{"formula": "o-HfO2", "sg": "Pca21", "case": "F–F defect pair (F_O–F_O), charge -1, spin 1/2, on the O site with 3 Hf at a mean 2.10 Å and the O site with 4 Hf at a mean 2.18 Å, about C1 symmetry, nucleus: Hf with 5 O at 2.10 to 2.21 Å and 2 F at 2.12 to 2.20 Å, 3.44 Å from the atom with the most spin", "xc": "DFT-HSE06", "remark": "this charge is never the stable one; the electron may be partly the host's own", "net spin on the atom (in its Voronoi cell) [electrons]": 0.177, "net s spin on the atom (in its PAW sphere) [electrons]": 0.002, "net p spin on the atom (in its PAW sphere) [electrons]": 0.003, "net d spin on the atom (in its PAW sphere) [electrons]": 0.140}
{"formula": "clean Ge(111) 2×2 surface with Ge adatoms", "case": "reaction GaCl3(g) → GaCl2* + Cl* (dissociative adsorption; GaCl2 goes to the Ge rest atom and Cl to the Ge adatom) at an adatom and the nearest rest atom (bare Ge and bare Ge), lateral cell area of 1.66 nm²", "xc": "rev-vdW-DF2//r2SCAN+rVV10", "remark": "r2SCAN+rVV10 missed its lab check on barriers", "activation barrier (from the adsorbed state) [eV]": 0.37, "transition-state energy (relative to the separated reactants) [eV]": -1.25, "reverse barrier [eV]": 0.02}
{"formula": "the reaction Ta(NH3)I5* → Ta(NH2)(HI)I4* on N-terminated ε-TaN(10-11)", "xc": "harmonic transition-state theory on optB88-vdW//rev-vdW-DF2", "remark": "the same calculation in rev-vdW-DF2 missed its lab check on barriers; the path may rise further; only an estimate, as no saddle converged; further bonds break past the saddle", "log10 of the forward rate constant in s⁻¹ (200 °C)": 1.3, "log10 of the forward rate constant in s⁻¹ (300 °C)": 3.6, "log10 of the forward rate constant in s⁻¹ (400 °C)": 5.3}
{"formula": "precursor complex in the gas-phase ligand metathesis of InH2F with AlH3 giving InH3 and AlH2F", "case": "singlet state", "xc": "ωB97M-V//ωB97X-D3(BJ)", "remark": "not checked against measurements", "enthalpy at 298 K relative to the separated reactants [kJ/mol]": -88.0}